addition reaction Ta((CH3)3CN)(N(CH3)2)3(g) + NH3(g) → Ta((CH3)3CNH)(N(CH3)2)3(NH2)(g)
functional: ωB97X-D3(BJ)
molar activation entropy from infinitely separated reactants along the singlet reaction path at 1 bar and 298 K: -153.8 J/(mol K)
ZPE correction to the singlet barrier height measured from the isolated reactants: -3.8 kJ/mol